{"formula": "Sr2SiSe4", "sg": "P21/m", "xc": "r2SCAN+rVV10 shifted to the HSE06 gap", "energy at which direct absorption first reaches 1 per micrometre [eV]": 3.48, "calculated excess of the optical onset over the energy gap [eV]": 0.37, "energy at which direct absorption first reaches 10 per micrometre [eV]": 4.03, "coefficient of direct absorption for 589 nm light [per μm]": 0.00, "photovoltaic efficiency limit of a 0.5 μm film from direct optical transitions [%]": 1.9}
{"formula": "tetragonal TlInCl₄", "sg": "I4₁/amd", "xc": "r2SCAN+rVV10 shifted to the HSE06 gap", "energy at which direct absorption first reaches 1 per micrometre [eV]": 4.56, "calculated excess of the optical onset over the energy gap [eV]": 0.05, "energy at which direct absorption first reaches 10 per micrometre [eV]": 4.63, "coefficient of direct absorption for 589 nm light [per μm]": 0.00, "photovoltaic efficiency limit of a 0.5 μm film from direct optical transitions [%]": 0.0}
{"formula": "triclinic C₉H₆N₂O₅", "sg": "P1̄", "xc": "r2SCAN+rVV10 shifted to the HSE06 gap", "energy at which direct absorption first reaches 1 per micrometre [eV]": 2.98, "calculated excess of the optical onset over the energy gap [eV]": 0.06, "energy at which direct absorption first reaches 10 per micrometre [eV]": 3.09, "coefficient of direct absorption for 589 nm light [per μm]": 0.00, "photovoltaic efficiency limit of a 0.5 μm film from direct optical transitions [%]": 4.7}
{"formula": "orthorhombic NH₄Cl·NH₃", "sg": "Pca2₁", "xc": "r2SCAN+rVV10 shifted to the HSE06 gap", "energy at which direct absorption first reaches 1 per micrometre [eV]": 6.58, "calculated excess of the optical onset over the energy gap [eV]": 0.35, "energy at which direct absorption first reaches 10 per micrometre [eV]": 7.02, "coefficient of direct absorption for 589 nm light [per μm]": 0.00, "photovoltaic efficiency limit of a 0.5 μm film from direct optical transitions [%]": 0.0}
{"formula": "alpha-KHF2", "sg": "I4/mcm", "xc": "r2SCAN shifted to the HSE06 gap", "energy at which direct absorption first reaches 1 per micrometre [eV]": 9.44, "calculated excess of the optical onset over the energy gap [eV]": 0.04, "energy at which direct absorption first reaches 10 per micrometre [eV]": 10.26, "coefficient of direct absorption for 589 nm light [per μm]": 0.00, "photovoltaic efficiency limit of a 0.5 μm film from direct optical transitions [%]": 0.0}
{"formula": "tetragonal Mg₂CdZn₂S₅", "sg": "I4̄m2", "xc": "r2SCAN shifted to the HSE06 gap", "energy at which direct absorption first reaches 1 per micrometre [eV]": 3.41, "calculated excess of the optical onset over the energy gap [eV]": 0.03, "energy at which direct absorption first reaches 10 per micrometre [eV]": 4.54, "coefficient of direct absorption for 589 nm light [per μm]": 0.00, "photovoltaic efficiency limit of a 0.5 μm film from direct optical transitions [%]": 1.6}
{"formula": "BaGeF6", "sg": "R-3m", "xc": "r2SCAN shifted to the HSE06 gap", "energy at which direct absorption first reaches 1 per micrometre [eV]": 9.18, "calculated excess of the optical onset over the energy gap [eV]": 0.61, "energy at which direct absorption first reaches 10 per micrometre [eV]": 9.67, "coefficient of direct absorption for 589 nm light [per μm]": 0.00, "photovoltaic efficiency limit of a 0.5 μm film from direct optical transitions [%]": 0.0}
{"formula": "tetragonal BaAcFeO₄", "sg": "I4mm", "xc": "r2SCAN+U shifted to the HSE06 gap", "energy at which direct absorption first reaches 1 per micrometre [eV]": 3.78, "calculated excess of the optical onset over the energy gap [eV]": 0.12, "energy at which direct absorption first reaches 10 per micrometre [eV]": 3.94, "coefficient of direct absorption for 589 nm light [per μm]": 0.00, "photovoltaic efficiency limit of a 0.5 μm film from direct optical transitions [%]": 0.4}